interstitial O near the Al2O3/As-terminated In0.5Ga0.5As(001) interface, 3.1 Å into the In0.5Ga0.5As from interface 1, the upper As-terminated (001) face of In0.5Ga0.5As against Al2O3, bonded to 1 As + 1 Ga at charge 0, bonded to 1 Al + 1 Ga at charge -2 by HISS (remark: one site in one model; not converged with the cell's size; its depth differs with its charge; the same calculation in HSE06 missed its lab check) → effective U for charge state -1 -0.16 eV
GeS2 in non-crystalline form, reaction S-S + HCl → S-Cl + H-S of one molecule with one S-S bond, at one 2.06 Å bond picked for a low product, with the attacked S bonded to 1 S and 1 Ge, and the leaving S to 1 S and 1 Ge at an angle of 114° to the bond by r2SCAN on r2SCAN+rVV10 geometries (remark: barely checked against measurements; a learned potential made the glass; probably about 0.2 eV too low, to judge by coupled cluster on molecules) → transition state energy ETS (referenced to the free gas and pristine glass) 1.85 eV, barrier to reaction from the molecule's energetically most favourable state beside the bond 2.09 eV
SiO2/GaN (polar faces), O atom (bonded to 1 H at 0.97 Å, 1 Si at 1.69 Å and 1 Ga at 1.95 Å; bonded to the added H; 2.9 Å into the amorphous SiO2 from the interface at the N face (000-1) of GaN) at interstitial H (charge +1; 3.4 Å into the amorphous SiO2 from the interface at the N face (000-1) of GaN) in a stack by HSE06 ΔSCF (remark: atoms' shifts narrowly missed their lab check; one small model of the interface) → O 1s CLS vs. the same atom with the defect absent 3.87 eV
amorphous 2:3:1 indium-gallium-zinc oxide, O atom (neighbours Ga at 1.87 Å (which has 5 O), Ga at 1.92 Å (4 O), Zn at 2.05 Å (5 O); 2.42 Å from the defect) at an O vacancy holding one H (charge -1; as H on metal; the missing O was bonded to 1 In, 2 Ga and 1 Zn; nearest metals Zn at 1.6 Å, Ga at 2.0 Å, Ga at 2.1 Å, In at 2.5 Å and Ga at 2.9 Å) by DFT-r2SCAN (remark: such values missed their lab check; a learned potential made the glass; it may ionize in a larger cell; metals trap two of the electrons, and in HSE06 such forms are almost never as stable as charge +1) → ¹⁷O quadrupolar coupling constant C_Q 5.70 MHz, quadrupole asymmetry parameter η 0.17